Computed values

r2SCAN gives RaAuSeF (space group No. 129) (ε_biax = -1% in the (110) plane) a calculated direct band gap of 0.585 eV.
PET-OMat-S (machine-learned potential) gives Na2Mg2PSb (space group P4mm) (remark: without LO-TO splitting) a top zone-centre optical mode of 312 cm-1.
r2SCAN predicts that monoclinic Ba2BiSbO6 has a lowest optical-branch frequency at the BZ center (negative for an imaginary mode) of 44.33 cm-1, an orientationally averaged electronic relative permittivity ε_r,∞ of 4.902 and a long-wavelength index of refraction (isotropic average) of 2.214.
PBEsol on HSE06 bands+SOC gives ordered Ga0.75Al0.25N (space group No. 215) (uniaxial strain ∥ [001]: +0.8%) an electron mobility (directional average, 300 K) of 1361 cm² V⁻¹ s⁻¹, a μ_e along the stress axis at room temperature of 1369 cm² V⁻¹ s⁻¹ and an electron mobility μ_e at room temperature averaged over directions normal to the stress axis of 1357 cm² V⁻¹ s⁻¹. Experimentally, Ga0.75Al0.25N (alloy, amorphous) has an electron mobility of 63.1 cm²/(V s) (film, 4.6e+10 carriers per cm³, Hall mobility, undoped, pulsed laser deposited).
rVV10 gives TaNbO2Br4I2 (space group Cm) a lowest optical-branch frequency at the BZ center (negative for an imaginary mode) of -90.13 cm-1.
HSE06 gives Co4Al3Ge (space group No. 123) an electronic DOS in a window of about ±0.2 eV centered on the Fermi energy of 0.261 states/eV per atom, an electron spin polarization in an energy window around E_F of 9.28 % and a maximum spin magnetic moment on a single atom of 0.976 μ_B.
mBEEF gives Fe3Ni5 (space group No. 10) an electronic DOS in a window of about ±0.4 eV centered on the Fermi energy of 0.697 states/eV per atom, an electron spin polarization in an energy window around E_F of -60.30 % and a maximum spin magnetic moment on a single atom of 3.027 μ_B.
HSE06 predicts that AuSn (space group No. 11) has a formation energy of -0.09 eV per atom. Experimentally, AuSn (Δ, P63/mmc) has a formation enthalpy of -30.45 kJ/mol (273 K).
MGGAC predicts that FePdCu2 (space group No. 99) (uniaxial strain ∥ [100]: +2%) has a magnetic moment of 0.83 μ_B/atom.
PET-MAD-S 1.6 (machine-learned potential) predicts that B3N2Sb (space group No. 115) has a volume per atom of 9.7 Å3/atom.
DD-RSH-CAM predicts that MgZn3STe2Se (space group No. 25) has a calculated E_g of 2.42 eV.
MACE-MPA-0 (machine-learned potential) gives ordered In0.5Al0.5Ag3 (space group No. 187) a bulk modulus B_0 of 79 GPa.
r2SCAN gives Cu2CdSiSTe3 (space group No. 8) a calculated direct band gap of 0.757 eV.
r2SCAN predicts that CaMn2P2 (space group No. 164) (uniaxial strain ∥ [0001]: +0.75%) has a mean transverse strain ε_trans of -0.164 %.
HSE06 gives SrEuIr4Ge4 (space group No. 65) an electronic DOS in a window of about ±0.4 eV centered on the Fermi energy of 0.231 states/eV per atom, an electron spin polarization in an energy window around E_F of 7.83 % and a maximum spin magnetic moment on a single atom of 6.942 μ_B.
r2SCAN predicts that ZrTiNi2Ge4 (space group P4mm) (at 20 GPa) has a lowest optical-branch frequency at the BZ center (negative for an imaginary mode) of 118.4 cm-1.
MS-PBEl predicts that RbCuS (space group No. 63) has a volume per atom of 35.7 Å3/atom.
rVV10 gives Ga2SeS4 (space group C2/m) a CBM effective mass of 0.29 m₀.
MS2 predicts that AuInAg2 (space group No. 123) (lattice fixed to that of AuInSn2) has an electronic DOS in a window of about ±0.2 eV centered on the Fermi energy of 0.370 states/eV per atom.
DD-r2SCANH+SOC predicts that LaHfSbO6 (space group P312) has a calculated E_g of 6.43 eV.
rMS-RPBEl gives Cu2SiO4 (space group No. 122) (remark: doubtful: it includes the strain energy of another functional's geometry) a formation energy of -1.21 eV per atom.
PBEsol predicts that CsKH2Br4 (space group No. 97) (remark: doubtful) has a directional harmonic mean hole mass ⟨1/m_h*⟩⁻¹ of 1.035 m₀.
r2SCAN+D3(BJ)-ATM predicts that Sc2CuO4 (space group No. 130) (remark: not the ground state; doubtful: it includes the strain energy of another functional's geometry) has a formation energy of -2.92 eV per atom.
HSE06+D3(BJ) predicts that In2Sb2S3Se3 (space group No. 160) (ε_biax = +1% in the (0001) plane) has a volume per atom of 23.8 Å3/atom.